Computed values

MACE-MPA-0 (machine-learned potential) gives Cs3TeO4Cl in P-43m (remark: without LO-TO splitting) a highest-frequency Γ mode without LO–TO splitting of 714 cm-1. PBEsol gives BeAg2GeS4 in I-42m (on the lattice of BeAg2SnS4) (remark: without LO-TO splitting) a highest-frequency Γ mode without LO–TO splitting of 496 cm-1. PBEsol predicts that YSi2Ge2 in P-3m1 (remark: without LO-TO splitting) has a highest-frequency Γ mode without LO–TO splitting of 302 cm-1. PBEsol predicts that the W-Au-Zn compound W2Au3Zn in P4/mmm (remark: without LO-TO splitting) has a highest-frequency Γ mode without LO–TO splitting of 172 cm-1. HSE06 gives the Mg-Ni-Rh compound Mg4NiRh in Cmmm (remark: without LO-TO splitting) a highest-frequency Γ mode without LO–TO splitting of 314 cm-1. HSE06 gives TiPd5Zn in P4/mmm (remark: without LO-TO splitting) a highest-frequency Γ mode without LO–TO splitting of 244 cm-1. PBEsol gives the cesium zinc phosphide CsZnP in P-6m2 (remark: without LO-TO splitting) a highest-frequency Γ mode without LO–TO splitting of 317 cm-1. r²SCAN gives In4As2NP in Cm (remark: without LO-TO splitting) a highest-frequency Γ mode without LO–TO splitting of 458 cm-1.